Simulation summary

Compound & Case & Theory & Remark & Result \\
\hline
D022 Al3Nb(112) / 7 atomic planes of N-terminated rock-salt TiN(111) / D022 Al3Nb(112) junction & stack listed bottom to top, 3:10:3 surface unit cells, maximum strain 3.1%, twist between close-packed rows of successive crystals 28° then 28°, leads aligned & DFT-r2SCAN & an idealized interface; a lower structure may exist & out-of-plane separation Δz between the adjoining surfaces of TiN and the upper Al$_{3}$Nb 1.05 Å; minimum N-Al distance at the interface between the TiN and the upper Al$_{3}$Nb 1.92 Å; minimum N-Nb distance at the interface between the TiN and the upper Al$_{3}$Nb 2.04 Å; minimum Ti-Al distance at the interface between the TiN and the upper Al$_{3}$Nb 2.83 Å; minimum Ti-Nb distance at the interface between the TiN and the upper Al$_{3}$Nb 2.83 Å \\
alpha-quartz SiO$_{2}$ & complex formed by Ge substituting for Si and an O vacancy, charge 0, atom: Ge with 3 O at 1.77 to 1.78 Å and 1 Si at 2.45 Å, part of the defect & PBEsol ΔSCF on r2SCAN geometries & such values missed their lab check & ΔE$_{B}$(Ge 2p) relative to Ge_Si (q = 0) -0.69 eV \\
clean (001) surface of silicon with 2×1 periodicity & reaction AsH3(g) → AsH2* + H* (dissociative adsorption; AsH2 goes to the Si atom and H to the Sb atom) at the two atoms of one dimer (bare Si and bare Sb), slab model with a 2.36 nm² lateral cell & HSE06-D3(BJ)//r2SCAN+rVV10 & not checked against measurements; its electronic state is in doubt & reaction energy from separated reactants to product -0.89 eV; reaction energy at the most stable site found, from separated reactants to product -1.12 eV \\
Pca21-phase Hf$_{0.5}$Zr$_{0.5}$O$_{2}$ doped with 6.25% Y and 3.12% Ce (cation-site basis) and containing 1.56% compensating O vacancies (O-site basis) & unstressed, one Zr$_{15}$Hf$_{14}$Y$_{2}$CeO$_{63}$ SQS, +P to −P along the lowest unconstrained path located, 32 f.u. switched & DFT-r2SCAN & not checked against measurements & barrier height for polarization switching 35.1 meV per formula unit \\
acid dissociation [HfF(OH)$_{3}$(H$_{2}$O)$_{2}$] ⇌ [HfF(OH)$_{4}$(H$_{2}$O)]⁻ + H⁺ in water & - & ωB97M-V/SMD//B3LYP-D4 with no outer waters and a literature proton hydration energy & this method missed its lab check; the method's mean absolute error on like measurements is 4.1 log units & acid ionization constant (pK_a) at 25 °C 6.9; Δ$_{r}$G° at 25 °C 39.1 kJ mol⁻¹ \\
gaseous Ni(PF3)3 & name: tris(trifluorophosphine)nickel & ωB97X-D3(BJ) & - & distance between the central Ni atom and a coordinating P atom 2.086 Å; minimum bond angle θ(P–Ni–P) 118 °; widest P–Ni–P angle 121 ° \\
Ru(0001) (clean surface) & reaction EtOH → C2H5O* + H* (by C-H scission; EtOH = ethanol), 1.01 nm² of surface per supercell & r2SCAN+rVV10 & not checked against measurements & ΔE, separated reactants → adsorbed products -1.32 eV \\
gas-phase reaction HfI4 + SiH(OSiH3)3 → HfHI3 + SiI(OSiH3)3 & second reactant: a molecular model of a hydride; surface modeled: silica & PBE0-D3(BJ)//ωB97X-D3(BJ) & not checked against measurements & 298 K reaction enthalpy 106.2 kJ mol⁻¹ \\